Calculated properties

a-SiOₓ (x = 1.75, Si₄₀O₇₀ model), one HF molecule, at one cell's bottleneck, in a ring of 8 Si and 7 O atoms, centred 2.48 Å from the nearest atom of the undisturbed glass, closest contact H to O 1.66 Å, at the transition state by r2SCAN+rVV10 (remark: the glass is a bond-switching model) → largest harmonic wavenumber of the guest species with the host immobilized 3630 cm-1, harmonic wavenumber ν̃ of the 2nd highest guest mode in a rigid glass matrix 740 cm-1, harmonic wavenumber ν̃ of the 3rd highest guest mode in a rigid glass matrix 590 cm-1, ω_harm of the guest (4th highest mode, fixed host) 240 cm-1, ω_harm of the guest (5th highest mode, fixed host) 120 cm-1